DFT results

crystal & space group & system & functional & remark & ΔE_sub [eV] \\
\hline
Cr2 O6 Y1 & #162 & Ni_Cr, 1 in 6 & DFT (r2SCAN) & - & 3.93 \\
ordered Sr0.5Ca0.5MoO4 & #119 & W_Mo (site 1 of 2), 1 in 8 & DFT (r2SCAN) & doubtful: two programs disagree under PBEsol & -0.66 \\
Au1 In2 & #225 & Ti_In, 1 in 16 & SevenNet-0 (machine-learned potential) & - & 0.06 \\
ordered ZrSiTe0.5Se0.5 & #99 & In_Si, 1 in 8 & DFT (r2SCAN) & - & 1.29 \\